## ScInSn (Cmcm), pair: In Sn
PET-MAD, in a cluster expansion on structures that the potential relaxed and DFT didn't results
disordering temperature T_dis (MLIP-CE): 740 K
anti-site defect concentration at T = 1000 K (MLIP-trained CE): 25.9 %
cluster-expansion ordering energy based on a machine-learned interatomic potential: 30 meV/atom